According to HSE06, O on Se's site in As2Se3 (C2/m) (on the 4i site with 3 As neighbours at a mean 2.64 Å, with the pure elements as reservoirs) (remark: a lower state may be missing; not checked against measurements) has a defect formation energy with EF halfway between the VBM and CBM of -0.98 eV, a thermodynamically stable charge state at EF = E_VBM + Eg/2 of 0.00 e, a formation energy at the VBM for charge state 0 of -0.98 eV and a formation energy at the VBM for charge state -2 of 0.36 eV.
At the r2SCAN level, the Shockley partial with its Burgers vector at 30° to the dislocation line in Al1 Sb1 (No. 216) (Burgers vector 1/6⟨112⟩, line along ⟨110⟩, glide plane (111), core structure: glide set, with its core atoms paired along the line, dipole array with cores 21 Å apart) (remark: not checked against measurements) shows a θ_min at the Sb core of 92 deg, a maximum bond angle at the Sb core of 124 deg, a min. ΔV_Voronoi/V_bulk, Sb core of -4.6 % and a maximum change in atomic Voronoi volume relative to bulk at the Sb core of 8.3 %.
At the HSE06 level, a nearest-neighbor Cl_O–H_i pair in m-ZrO2 (in its lowest form at each charge) (remark: not checked against measurements) shows a relaxation volume of the defect with charge 0 of 5.4 Å3, a formation energy sensitivity to equibiaxial tensile strain in the (001) plane for the defect with charge 0, ∂E_form/∂ε of -214 meV/% and a ∂E_form/∂ε for [100] uniaxial loading with free lateral relaxation, tensile strain positive, charge 0 of -27 meV/%.
At the PBEsol level, the band of the torsion of OH bonded to Ta (mixed with the Ta-O stretch of OH bonded to Ta; one mode per cell) on amorphous Ta2O5 with 4.7 OH/nm² (1.3 nm² cell) (remark: not checked against measurements; one small patch, and a learned potential made the glass) shows an absolute IR intensity A per cell (E-field perpendicular to the surface) of 2.0 km/mol.
According to PBEsol, the densely packed, square-faceted A step on the (111) facet of Ni1 Si2 (fluorite structure, unreconstructed, terrace ending in a whole Si-Ni-Si layer, one layer high, from the vicinal (335) surface with terraces 12.1 Å wide, third lowest-energy edge termination in PBEsol at midway chemical potentials, whose least coordinated atom is Ni with 4 neighbours, with 1 fewer Si atom per period than the crystal and its terraces would have, mean over the Si atoms with 6 neighbours within 2.80 Å) has an outward relaxation perpendicular to the vicinal surface relative to the bulk-terminated position of -0.11 angstrom and a mean bond strain with respect to the bulk crystal of -2.0 %.
According to r2SCAN, extra H atom at an interstitial site near the amorphous Al2O3/amorphous SiO2 interface (3.5 Å into the amorphous SiO2 from interface 2, bonded to 1 O at charge +1, bonded to 2 Al at charge -1) (remark: one site in one model; shallow levels aren't counted; its depth differs with its charge) has a stable defect charge at EF − EV = 0, with EV that of a-Al2O3 of 1 e and a q(EF = E_CBM), a-Al2O3 of -1 e.
According to rev-vdW-DF2, *Ta(CH3)Cl2 → *Ta(CH3)Cl + *Cl on Al3Ta(110) (Al-terminated) has a breaking Ta-Cl bond distance at the TS of 4.10 angstrom, a transition-state imaginary-mode wavenumber with immobile slab atoms, sign dropped of 35 cm-1, a net Bader charge of the adsorbate at the transition state of -1.81 e and a ZPE correction to Ea,fwd of -0.04 eV.
At the r²SCAN on HSE06 geometries level, a nearest-neighbor Li_Zn–Si_Ga pair in Ga1 In1 O4 Zn1 (No. 10) (Ga and Zn ordered in rows, charge +1, spin 1/2, about C1 symmetry, nucleus: Ga with 5 O at 1.87 to 2.08 Å, 1.92 Å from the atom with the most spin) (remark: the isotropic part lacks core polarization; in a test radical the isotropic part was over 25% off the all-electron value) shows a ⁶⁹Ga isotropic hyperfine coupling of -79.3 MHz and a Ga-69 dipolar hyperfine constant A_dip (A∥ = A_iso + 2A_dip) of -1.31 MHz.
According to PBEsol, the La_C defect in 3C-SiC (charge +3, La relaxed off the site) (remark: from a small supercell, whose images affect the defect strongly) has a lanthanum–silicon separation (2 closest Si atoms neighbouring La or its initial position) of 2.52 angstrom, a k_stretch(La–Si) for the 2 nearest Si neighbouring La or its starting site of 12.9 eV/Å², a lanthanum–carbon separation (4 closest C atoms neighbouring La or its initial position) of 2.60 angstrom, a k_stretch(La–C) for the 4 nearest C neighbouring La or its starting site of 3.1 eV/Å², a lanthanum–silicon separation for the 3rd to 4th closest Si atoms in the combined coordination environment of La and its starting site of 2.80 angstrom and a La–Si stretching force constant for the 3rd to 4th nearest Si among the neighbors of La and of its initial site of 7.1 eV/Å².
At the r²SCAN+rVV10 level, a top Mg atom (originally bonded to 5 Cl) carrying 1 NMe3 on MgCl2 (10-14) surface (1.56 nm² cell) shows a net Bader charge on the Mg atom of 1.74 e, a summed ligand Bader charge of 0.01 e, an outward shift of the Mg atom of 0.48 angstrom, a shortest bond length between the Mg atom and the surface of 2.45 angstrom and a number of unbroken bonds between the Mg atom and the surface of 5.
According to ωB97M-V//ωB97X-D3(BJ), the gas-phase dissociative ionization e⁻ + CuCl(py) → Cu(py) + Cl⁺ + 2 e⁻ (py: pyridine) (remark: not checked against measurements) has a 0 K thermochemical limit for the reaction of 18.05 eV.
According to a collision-limit estimate on ωB97M(2)//PBE0-D3(BJ), the gas-phase reaction Rh(allyl)(CO)3 → Rh(CO)3 + allyl (remark: not checked against measurements; far from the other functionals) has a common logarithm of an upper bound on the high-pressure-limit rate constant in s⁻¹ at 200 °C of -9.1, a common logarithm of an upper bound on the high-pressure-limit rate constant in s⁻¹ at 300 °C of -4.0 and a common logarithm of an upper bound on the high-pressure-limit rate constant in s⁻¹ at 400 °C of -0.4.
At the r²SCAN+rVV10//rev-vdW-DF2 level, *OH → *H + *O on Mo(110), O precoverage 8.0 atoms/nm² (1.12 nm² cell) (remark: not checked against measurements) shows a ΔEr (each adsorbed species calculated separately) of -0.65 eV.
According to r²SCAN with semicore states, a Zn atom (bonded to 4 O at 1.89 to 2.04 Å) in amorphous In-Zn-O with In:Zn = 1:2 (defect-free, quenched sample 2) (remark: such values missed their lab check; a learned potential made the glass) has an electric quadrupole interaction constant C_Q(⁶⁷Zn) of -18.4 MHz.
According to r2SCAN, an O atom (neighbours Ga at 1.82 Å (which has 3 O), Ga at 1.86 Å (5 O), In at 2.11 Å (6 O); 3.04 Å from the defect) at an O vacancy (charge +1; the missing O was bonded to 1 Ga and 2 Zn; nearest metals Ga at 1.8 Å, Zn at 2.0 Å, Zn at 2.3 Å, Ga at 3.2 Å and Ga at 3.5 Å) in amorphous In-Ga-Zn oxide (In:Ga:Zn = 1:4:1) (remark: not checked against measurements; a learned potential made the glass; this form is never the stable one in HSE06) has an isotropic ¹⁷O hyperfine constant a_iso of -45.2 MHz, a smallest-magnitude principal component of the oxygen-17 hyperfine interaction of -38.4 MHz, a principal ¹⁷O hyperfine coupling constant of intermediate magnitude of -39.0 MHz and a ¹⁷O hyperfine tensor eigenvalue of greatest magnitude of -58.1 MHz.
According to binary-encounter-Bethe (BEB) theory on Hartree-Fock orbitals with an ωB97M-V threshold, gaseous [NbCl5]2 (name: niobium pentachloride dimer) (remark: not checked against measurements; Hartree-Fock's electronic state may differ from DFT's) has a total electron-impact ionization cross section at 12 eV of 0.350 Å², a total electron-impact ionization cross section at 15 eV of 3.09 Å², a total electron-impact ionization cross section at 20 eV of 11.9 Å², a total electron-impact ionization cross section at 30 eV of 24.0 Å², a total electron-impact ionization cross section at 50 eV of 33.9 Å² and a total electron-impact ionization cross section at 70 eV of 36.0 Å².
At the r²SCAN+rVV10//rev-vdW-DF2 level, the reaction 2 Mo(s) + NH3(g) → Mo2N(s) + 3/2 H2(g) (remark: not checked against measurements) shows a ZPE-uncorrected reaction energy (electronic energies only) of -0.12 eV, a ΔrG at 200 °C, pi = 1 bar for every gas of -0.61 eV, a ΔrG at 300 °C, pi = 1 bar for every gas of -0.64 eV and a ΔrG at 400 °C, pi = 1 bar for every gas of -0.69 eV.
At the transition-state theory on ωB97M-V//r²SCAN+rVV10 level, the reaction [C2H5O]* + HfCl4 → Cl* + [C2H5O]HfCl3 at a full inhibitor layer of ethanol (bound by EtOH + OH* → C2H5O* + H2O; 5.9 per nm²), less one molecule per cell, on amorphous HfO2 with 6.7 OH/nm² (1.19 nm² cell, gas at 10 Pa) (remark: not checked against measurements; from a constrained structure, not a true saddle; in the adsorbed product the ligand only bridges to the surface; one patch of a glass that a learned potential made; the top may be a constrained point on the way into the layer; with estimated vibrations) shows a log10 of the backward rate constant (s⁻¹) at 250 °C of -1.0.
At the BEEF-vdW on rescaled rev-vdW-DF2 geometries level, one Al dopant at a first-layer Ir lattice site of the Ir(111) slab (remark: the same calculation in rev-vdW-DF2 missed its lab check on pure metals) shows an Al_Ir defect formation energy with chemical potentials from solid Al and solid Ir of -1.72 eV and a segregation energy relative to the equivalent site 4.4 Å below the surface (negative if this site is favored) of -0.40 eV.
At the LDA level, Ga/P co-substituted anatase TiO2 with 1 Ga and 1 P on the Ti sublattice per 8 f.u. (lowest arrangement found, stress-free, space group P1, the ideal anatase cell's axes a ≤ b) (remark: the same calculation in r2SCAN+rVV10 missed its lab check) shows a frequency of the soft mode polarized along a of 288 cm-1, a wavenumber of the soft transverse optical phonon polarised along b of 145 cm-1, a soft-mode frequency (E ∥ c) of 98 cm-1, a soft-mode fraction of the ionic dielectric constant along a of 0.15, a fractional soft-mode contribution to ε_ion along b of 0.12 and a ratio of the soft-mode dielectric strength to the ionic permittivity along c of 0.13.
According to r²SCAN+rVV10//rev-vdW-DF2, splitting of chemisorbed SiI2CH3 into adsorbed SiICH3 and an iodine adatom on Si-terminated WSi2(112) with the tetragonal structure (remark: the same calculation in rev-vdW-DF2 missed its lab check) has a reaction barrier measured from the adsorbed reactant of 0.39 eV.
According to r2SCAN, a single Al self-diffusion hop by the vacancy mechanism in Al3 Ir1 (No. 194) (2.64 Å jump with fractional vector 0, 0, 0.34, from the 4f Al site to an equivalent one) (remark: not checked against measurements; the lattice has imaginary phonons in one or more functionals; sensitive to the k-points) has a forward hop barrier of 0.68 eV.
According to ωB97M-V//ωB97X-D3(BJ), the gas-phase fragmentation of precursor ion BH2(PH3)⁺ to product ion BH2⁺ and neutral PH3 (remark: not checked against measurements) has a 0 K dissociation energy of 3.01 eV.
According to LDA on r²SCAN+rVV10 geometries, an isolated slab with 6 metal-atom layers built from bulk P42/nmc Hf0.5Zr0.5O2 in the (101) orientation (indexed on a 3.6 × 3.6 × 5.2 Å cell, Hf and Zr in alternate planes, bare, doped with 1 Si for Hf per 45 Å² cell, dopants in the second cation layer) (remark: not checked against measurements) has a ΔE_sol (reactant α-cristobalite, product m-HfO2) of 0.589 eV per Si and a doping-induced change in the vacuum level difference (dopant-side surface minus opposite surface) of 0.15 eV.
According to scalar-relativistic MP2, an isolated neutral O–Xe atom pair (lowest electronic state found, relative to the separate atoms) (remark: not checked against measurements) has an interatomic potential at 0.5 Å of 867.3 eV, an interatomic potential at 0.6 Å of 496.2 eV, an interatomic potential at 0.7 Å of 302.9 eV, an interatomic potential at 0.8 Å of 191.1 eV, an interatomic potential at 0.9 Å of 119.7 eV and an interatomic potential at 1 Å of 72.95 eV.
According to HSE06-D3(BJ)//r²SCAN+rVV10, the reaction Si-H* + SiH3Cl → Si-Cl* + SiH4 on Si(100)-(2×1), with one H on each dimer atom (1.18 nm² cell) (remark: r2SCAN+rVV10 missed its lab check on barriers) has a surface reaction barrier starting from the adsorbed state of 1.72 eV and an ETS relative to the separated reactants of 1.33 eV.
At the ωB97M-V/SMD//B3LYP-D4 level, the aqueous cleavage of the Ge-N bond of Ge(OH)3-NHGeH3 (a cluster model of germanium oxynitride) by HCl (3 further explicit waters, etchant at 1 mol/L, its parts already together, associative path) (remark: this method missed its lab check) shows a Gibbs free energy barrier at 25 °C (largest rise from the reactants or any preceding minimum) of 39.0 kJ/mol and a decadic logarithm of the Eyring–Polanyi rate per bond in s⁻¹ at 25 °C with the pre-formed etchant complex at 1 mol dm⁻³ of 6.0.
According to PBEsol on r²SCAN+rVV10 geometries, a (001)-oriented SrNbO3/P4mm-PbTiO3/SrNbO3 heterostructure with SrO-terminated electrodes under short-circuit boundary conditions (17 cation planes thick, ending in TiO2, cubic perovskite SrNbO3 strained to fit the film, abrupt single-domain model) (remark: not checked against measurements; sensitive to the k-mesh; carriers spilled into the film in r2SCAN+rVV10, so barriers and fields reflect a pinned band edge, not the interface) has an out-of-plane electric field Ez inside the film (negative if antiparallel to P) of -1.6 MV/cm.
At the ωB97M-V//ωB97X-D3(BJ) level, gaseous BHF (name: fluorohydridoboron) shows an adiabatic IP of 7.82 eV.
At the HSE06 ΔSCF on r²SCAN geometries level, the Mg_B defect in hexagonal BN (at the measured lattice, charge -1, atom: N with 2 B at 1.39 Å and 1 Mg at 1.88 Å, 1.7 Å from the defect) (remark: such values missed their lab check) shows a N 1s core-level shift (CLS) referenced to the ideal bulk crystal of -3.37 eV.
According to r²SCAN-D4/SMD//B3LYP-D4 with no outer waters, the aqueous conversion of [Ca(SO4)(H2O)5] (distorted pentagonal bipyramidal, singlet, ligand bound by 2 sulfuryl O) to [Ca(SO4)(H2O)6] (capped trigonal prismatic, singlet, ligand bound by 1 sulfuryl O) (balanced by liquid water; ligand, in any protonation state: sulfate) (remark: not checked against measurements) has a standard Gibbs energy difference (products − reactants) at 25 °C of 4.1 kJ/mol.
According to harmonic transition-state theory on RPBE//rev-vdW-DF2, the reaction N2* → 2 N* on Si-terminated C49-TiSi2(021) (axes a < c < b) (remark: the reactant is unbound in this method, so this means little) has a log10 of the forward rate constant in s⁻¹ at 200 °C of 12.0, a log10 of the forward rate constant in s⁻¹ at 300 °C of 12.2 and a log10 of the forward rate constant in s⁻¹ at 400 °C of 12.4.